Computed values

tetragonal Ni₂PtAu in P4/nmm by DFT (r2SCAN) -> CIE L* 85, CIELAB red-green coordinate a* 1, b* 5, C* 5
tetragonal La₅Ru₂Pd in I4/mcm by DFT (r2SCAN) -> real permittivity ε′ at 633 nm -4.9, ε2 at 633 nm 25
monoclinic KNa₃Al₄Ge₄O₁₆ in P2₁ by DFT (r2SCAN) -> EFG Vzz (K) -2.52 ×10²¹ V/m², asymmetry parameter of the electric field gradient at K 0.45, magnitude of e²qQ/h at the K site 3.68 MHz, K NQR frequency ν_NQR (highest line) 1.90 MHz
tetragonal HfRuRh₂B in P4/mmm by DFT (r2SCAN) -> B 2p orbital occupancy per atom 2.4, barycentre of the filled part of the B 2p band referenced to the Fermi energy -4.94 eV
NiIrAu in P4/nmm by DFT (r2SCAN) -> bandgap calculated with spin–orbit coupling (SOC) 0.00 eV
tetragonal rubidium tetraperoxotantalate in I4̄2m by DFT (r2SCAN) -> density of states effective mass for electrons 2.5 m0, effective density of states for electrons at T = 300 K 1e+20 per cm³, gap to the next-higher conduction band 0.13 eV, mh 6.9 m0, density of states effective mass of holes 10 m0, effective valence band density of states (300 K) 8.1e+20 per cm³
rhombohedral Ba₇Ru₄O₁₅Cl₂ in R3̄m by DFT (r2SCAN) -> Im ε_inter at ħω = 0.5 eV 0.51, Im ε_inter at ħω = 0.75 eV 0.69, Im ε_inter at ħω = 1 eV 1.6, Im ε_inter at ħω = 1.25 eV 2.6, Im ε_inter at ħω = 1.5 eV 3.5, Im ε_inter at ħω = 2 eV 0.42
triclinic NiSc₆Br₁₀ in P1̄ by r2SCAN+rVV10 -> mean Bader effective charge QB of Ni -2.64 e, mean Bader effective charge QB of Sc 1.65 e, mean Bader effective charge QB of Br -0.73 e